First-principles data

With ωB97M-V//ωB97X-D3(BJ), we obtain for O-atom loss on electron ionization of gaseous ZrO(OH)2 (products: Zr(OH)2⁺ + O + 2 e⁻) (remark: not checked against measurements) a thermochemical threshold energy at 0 K of 13.56 eV.

With ωB97M-V//ωB97X-D3(BJ), we obtain for the electron-impact fragmentation of CH3CHFCH3 gas into the cation CH3CFCH3⁺ and the atomic anion H⁻ (parent molecule: 2-fluoropropane) (remark: not checked against measurements) a thermochemical threshold energy at 0 K of 10.33 eV.

Calculations on Cl⁺ fragment ion production via e⁻ + NbF4Cl → NbF4 + Cl⁺ + 2e⁻ in the gas phase with ωB97M-V//ωB97X-D3(BJ) (remark: not checked against measurements) yield a thermochemical threshold energy at 0 K of 16.51 eV.

With ωB97M-V//ωB97X-D3(BJ), we obtain for the gas-phase dissociative ionization e⁻ + CCl2I → CClI + Cl⁺ + 2 e⁻ (remark: not checked against measurements) a thermochemical threshold energy at 0 K of 16.02 eV.